Crystal	Case	Theory	Remark	Initial-state In 1s binding energy relative to the average for indium in the defect-free film [eV]	Initial-state ΔBE(In 1s) vs. the same atom without the defect [eV]
InGaZnO4 with an amorphous structure	In atom (bonded to 5 O; to 6 O without the defect; 2.51 Å from the defect) at an O vacancy holding one H (charge +1; as H on metal; the missing O was bonded to 1 In and 3 Ga; nearest metals Ga at 2.0 Å, Ga at 2.3 Å, Ga at 2.4 Å, In at 2.5 Å and Ga at 3.7 Å)	DFT (r2SCAN)	not checked against measurements; a learned potential made the glass; without the cell's charged background, about 0.2 eV higher per unit of positive charge; with the core hole its sign may differ	0.15	0.21